DFT results

| Formula | System | Method | Remark | Arrhenius activation energy of the reaction from the adsorbed state (250 °C) [eV] | Log10 of the rate constant of the reaction from the adsorbed state in s⁻¹ (250 °C) |
|---|---|---|---|---|---|
| amorphous SiO2 with 4.1 OH per nm² | reaction O-H* + SiH3Cl → O-SiH3* + HCl, 1.45 nm² cell, gas at 10 Pa | transition-state theory on rev-vdW-DF2//r²SCAN+rVV10 | this method missed its lab check on sticking probabilities; one patch of a glass that a learned potential made; the adsorbed and transition states count from slightly different forms of the surface; the reference surface relaxed to a lower form; the slab has a lower form | 1.01 | 1.6 |